{"formula": "MoCuO4", "sg": "P21/c", "xc": "r²SCAN", "minimum molybdenum–oxygen bond distance d_min [Å]": 1.71, "minimum copper–oxygen bond distance d_min [Å]": 1.88}
{"formula": "Np3MgK2O12", "sg": "C2/m", "xc": "r²SCAN", "volume magnetization μ_0M [T]": 0.037}
{"formula": "Co9FeV2", "sg": "P4/mmm", "xc": "r²SCAN", "real part of the dielectric function at 633 nm": -10, "imaginary part of the relative permittivity at 633 nm": 35}
{"formula": "SnMgF4", "sg": "C2/c", "xc": "r²SCAN", "E(VB) − E(VB−1) [eV]": 0.60}
{"formula": "Bi2Au4Ba3", "sg": "C2/m", "xc": "r²SCAN+rVV10", "unscreened Drude plasma frequency ħω_p [eV]": 2.85, "lowest principal unscreened plasma frequency [eV]": 0.68, "position of the lowest plasmon resonance [eV]": 9.97, "solar absorptance α_s (opaque) [%]": 55, "T_vis of a 10 nm film [%]": 27, "hyperbolic bandwidth [eV]": 0.26}
{"formula": "Y2Si", "sg": "P-62m", "xc": "r²SCAN", "minimum yttrium–silicon bond distance d_min [Å]": 2.92}
{"formula": "Pr3Al4Si6", "sg": "P-3m1", "xc": "r²SCAN", "Pr 5d partial density of states at the Fermi level per eV per Pr atom": 0.56, "Al 3p partial density of states at the Fermi level per eV per Al atom": 0.10, "Si 3p partial density of states at the Fermi level per eV per Si atom": 0.15}
{"formula": "Zr3Ca5F22", "sg": "P21212", "xc": "r²SCAN", "avg. Bader charge (Ca) [e]": 1.72, "avg. Bader charge (Zr) [e]": 2.91, "avg. Bader charge (F) [e]": -0.79}